Simulation summary

Crystal  Symmetry  System  Theory  Result  lab value
argentic oxide  C2/m, no. 12  -  TASK  density of states within about 0.4 eV of the Fermi level 0.374 states/eV per atom  -
MnP-type palladium monogermanide  Pnma, no. 62  -  hybrid DFT (HSE06)  density of states within about 0.4 eV of the Fermi level 0.213 states/eV per atom  -
Ge4SeSTe2  Pm  2 + 2 superlattice  r2SCAN+rVV10  density 5.179 g/cm³; mean distance to the nearest neighbour 2.571 Å; lattice constant a 6.628 Å; lattice constant b 3.917 Å; lattice constant c 16.43 Å; β of the conventional cell 99.02 °  -
Ga3IrRh2  P4/mmm, no. 123  -  DFT-PBEsol  bulk modulus 222 GPa  -
ordered V2Al0.5In0.5C  P-3m1, no. 164  superlattice period 2 + 2  vdW-DF  density of states within about 0.4 eV of the Fermi level 0.628 states/eV per atom  -
vanadium(IV) telluride  P-3m1, no. 164  -  rVV10  elastic constant C13 24.99 GPa; elastic constant C33 40.83 GPa; elastic constant C44 16.70 GPa; largest spin moment on one atom 1.356 μB; Poisson's ratio (Hill average) 0.380  -
VCrB2  Amm2  3 + 3 superlattice  PET-OMat-S (machine-learned potential)  volume 8.7 Å³ per atom  -
ditantalum silicide  I4/mcm, no. 140  -  hybrid DFT (HSE06)  formation energy -0.67 eV per atom  formation enthalpy = -30 kcal/mol (298 K)
InAl2NAs2  P3m1  -  PET-MAD-S 1.6 (machine-learned potential)  elastic constant C44 34.15 GPa; Poisson's ratio (Hill average) 0.282; Vickers hardness (empirical estimate) 6.313 GPa; longitudinal speed of sound in a polycrystal 5.486 km/s; transverse speed of sound in a polycrystal 3.023 km/s; elastic Debye temperature 368.8 K  -
Lu6Al2CO  P4/mmm  1 + 1 superlattice  DFT (r2SCAN)  formation energy -1.02 eV per atom  -
Li2RuIrNi2Ga2  P-4m2  1 + 1 superlattice  SCAN  density of states within about 0.4 eV of the Fermi level 0.543 states/eV per atom  -
Co2Cu3Pd3  Pmmm  1 + 1 superlattice  DFT (r2SCAN)  net magnetic moment 0.58 μB per atom  -